First-principles data

* NiFe (space group Fmmm), Cu_Ni defect (next to 7 Fe and 5 Ni), Cu doping level: 12.5%: DFT-PBEsol lattice parameter along the a axis 4.936 Å, b 7.027 Å, lattice parameter c 10.00 Å, average of the 12 shortest interatomic distances from the doping site 2.485 Å, relative variation of the volume per atom 0.335 %
* GeSi4C (space group P3m1), P substituting for Ge, 1 in 4: DFT (r2SCAN) lattice parameter along the a axis 3.673 Å, lattice parameter c 8.893 Å, average of the 4 shortest interatomic distances from the doping site 2.052 Å, relative variation of the volume per atom -0.432 %
* graphite (C) (space group P63/mmc): rev-vdW-DF2 lattice parameter along the a axis 2.466 Å, lattice parameter c 6.639 Å, density 2.283 g/cm^3, average nearest-neighbour interatomic distance 1.424 Å, average layer spacing d_avg 3.320 Å [expt.: a = 2.46, c = 6.67 Å (graphite), density = 2.25 g/cm³ (hexagonal (graphite))]
* SnPS₃ (space group R-3): r²SCAN+rVV10 lattice parameter along the a axis 6.582 Å, lattice parameter c 19.16 Å
* stannite Cu₂MnSnS₄ (space group I-42m), Mg_Cu defect, Mg doping level: 12.5%: DFT-PBE lattice parameter along the a axis 5.548 Å, lattice parameter c 10.95 Å, average of the 4 shortest interatomic distances from the doping site 2.457 Å, relative variation of the volume per atom 1.843 %
* ScAl₃O₆ (space group R3), Cd_Sc defect, 1 in every 4 substituted: DFT (r2SCAN) lattice parameter along the a axis 4.929 Å, lattice parameter c 13.26 Å, average of the 6 shortest interatomic distances from the doping site 2.226 Å, relative variation of the volume per atom 0.915 %
* TiTa₃Al₂C₂ (space group P3m1), N_C defect (next to 6 Ta), 1 in every 8 substituted: DFT (r2SCAN) lattice parameter along the a axis 3.061 Å, lattice parameter c 13.91 Å, average of the 6 shortest interatomic distances from the doping site 2.175 Å, relative variation of the volume per atom -0.361 %
* In₂AlAsSb₂ (space group Imm2), Se_Sb defect (next to 4 In), -4.5% equibiaxial strain parallel to (001), a {001} plane of the underlying tetragonal lattice, Se doping level 25%: DFT-PBE lattice parameter along the a axis 4.270 Å, b 4.308 Å, lattice parameter c 19.94 Å, average of the 4 shortest interatomic distances from the doping site 2.766 Å, relative variation of the volume per atom 0.585 %
* Pb4Sn3S2Se5 (space group C2), Al substituting for Sn (next to 6 Se), 1 in 6: DFT-PBEsol lattice parameter along the a axis 7.303 Å, b 29.43 Å, lattice parameter c 4.210 Å, average of the 6 shortest interatomic distances from the doping site 2.664 Å, relative variation of the volume per atom -1.454 %
* Ga6PAs5 (space group Cm): DFT-PBE lattice parameter along the a axis 6.987 Å, b 12.10 Å, lattice parameter c 6.987 Å, density 4.912 g/cm^3, average nearest-neighbour interatomic distance 2.445 Å, interaxial angle β in the conventional cell 109.4 degrees
* ordered AlP₀.₅As₀.₅ (space group R3m), Ga_Al defect (next to 1 As and 3 P), 1 in every 14 substituted: DFT-PBEsol lattice parameter along the a axis 3.940 Å, lattice parameter c 19.31 Å, average of the 4 shortest interatomic distances from the doping site 2.407 Å, relative variation of the volume per atom -0.094 %
* KNiPS4 (space group P42/mnm): DFT-PBEsol lattice parameter along the a axis 8.266 Å, lattice parameter c 10.69 Å
* ordered In₀.₅Ga₀.₅As₀.₅Sb₀.₅ (space group R3m), Te_As defect (next to 1 Ga and 3 In), Te doping level: 25%: DFT-PBE lattice parameter along the a axis 4.437 Å, lattice parameter c 44.24 Å, average of the 4 shortest interatomic distances from the doping site 2.913 Å, relative variation of the volume per atom 4.915 %
* GaAl2P3 (space group P3m1), Zn substituting for Ga, 1 in 4: DFT (LDA) lattice parameter along the a axis 3.820 Å, lattice parameter c 9.422 Å, average of the 4 shortest interatomic distances from the doping site 2.327 Å, relative variation of the volume per atom -0.323 %
* cubic SrCl₂: DFT-PBEsol lattice parameter along the a axis 6.908 Å [expt.: a = 7 Å (cubic)]
* ThPd₄Al₈ (space group I4/mmm), Zn_Pd defect, Zn doping level: 25%: DFT (r2SCAN) lattice parameter along the a axis 8.928 Å, lattice parameter c 5.356 Å, average of the 10 shortest interatomic distances from the doping site 2.706 Å, relative variation of the volume per atom 0.129 %
* ordered Sn₀.₅Ge₀.₅STe, two-dimensional (2D) nanosheet: DFT-PBEsol lattice parameter along the a axis 3.629 Å, b 6.153 Å, average nearest-neighbour interatomic distance 2.636 Å, geometric thickness (center to center of the outermost atoms) 3.798 Å, average distance between Te and its 3 nearest neighbours 3.053 Å
* BeZnO2 (space group I-42d): DFT-PBE lattice parameter along the a axis 4.300 Å, lattice parameter c 8.013 Å
* As4SeS (space group P3m1): rev-vdW-DF2 lattice parameter along the a axis 3.704 Å, lattice parameter c 21.63 Å
* AuYS₂ (space group P3m1): DFT-PBE lattice parameter along the a axis 4.462 Å, lattice parameter c 5.725 Å, density 5.886 g/cm^3, average nearest-neighbour interatomic distance 2.583 Å, average distance between S and its 4 nearest neighbours 2.642 Å
* MoRe₃S₄Te₄ (space group R3m), Sb_Te defect (next to 3 Re), 1 in every 8 substituted: DFT-PBE lattice parameter along the a axis 7.254 Å, lattice parameter c 17.59 Å, average of the 3 shortest interatomic distances from the doping site 2.775 Å, relative variation of the volume per atom 0.508 %
* PbTi₃O₈ (space group Cmmm), Al_Pb defect, 1 in every 4 substituted: DFT-PBEsol lattice parameter along the a axis 6.571 Å, b 6.588 Å, lattice parameter c 6.054 Å, average of the 6 shortest interatomic distances from the doping site 1.947 Å, relative variation of the volume per atom -2.624 %
* AgCrS₂ (space group R3m): DFT-PBEsol lattice parameter along the a axis 3.475 Å, lattice parameter c 19.99 Å [expt.: a = 3.496, c = 20.53 Å (rhombohedral)]
* ordered LiInSe₀.₅S₁.₅ (space group C2), Sn_In defect, Sn doping level: 25%: DFT (r2SCAN) lattice parameter along the a axis 12.91 Å, b 5.734 Å, lattice parameter c 5.823 Å, average of the 4 shortest interatomic distances from the doping site 2.618 Å, relative variation of the volume per atom 1.655 %